| Compound | Case | Method | Shortest central atom–ligand distance d(Nb–O) [angstrom] | Largest Nb–O separation between centre and ligand [angstrom] | Nb(center)–H(ligand) distance [angstrom] | Smallest H–Nb–O valence angle [degrees] | Maximum H-Nb-O angle [degrees] | θ_min(O–Nb–O) [degrees] |
|---|---|---|---|---|---|---|---|---|
| gaseous Nb(O)H(OiPr)2 | name: hydridodiisopropoxooxoniobium | ωB97X-D3(BJ) | 1.698 | 1.876 | 1.788 | 106 | 109 | 110 |